Within transition-state theory on rev-vdW-DF2//r2SCAN+rVV10, the reaction [C2H6N]* + Ru(tmm)(CO)3 → [C2H6N]Ru(tmm)(CO)2* + CO (Ru(tmm)(CO)3 = tricarbonyl(trimethylenemethane)ruthenium) at a full inhibitor layer of (dimethylamino)trimethylsilane (bound by SiMe3(NMe2) → SiC3H9* + C2H6N*; 0.8 per nm²) on bare amorphous HfO2 (1.19 nm² cell, gas at 10 Pa) (remark: not checked against measurements; an unconfirmed saddle; one patch of a glass that a learned potential made; with estimated vibrations) is found to have a common logarithm of the forward reaction rate coefficient (per second, from the adsorbed state) at 250 °C of -9.8.